Computed values

1. amorphous phase of InGaZnO4 (270 K/ps quench), Ga atom (neighbours O at 1.80, 1.83 and 1.90 Å; H at 1.64 Å; nearest metal Zn at 3.07 Å; 1.64 Å from the defect) at an O vacancy holding two H (charge +2; as one H on metal and a hydroxyl; the missing O was bonded to 2 Ga and 1 Zn; nearest metals Ga at 1.8 Å, Zn at 1.9 Å, Ga at 2.4 Å, In at 2.8 Å and Zn at 3.6 Å): r2SCAN meta-GGA (remark: not checked against measurements; a learned potential made the glass; includes a lasting rearrangement of the glass; without the cell's charged background, about 0.2 eV higher per unit of positive charge; with the core hole its sign may differ) Ga 1s binding energy shift without final-state effects, relative to the Ga average in the defect-free film 0.40 eV, Ga 1s BE shift (initial state only, same atom, defective minus pristine) -0.08 eV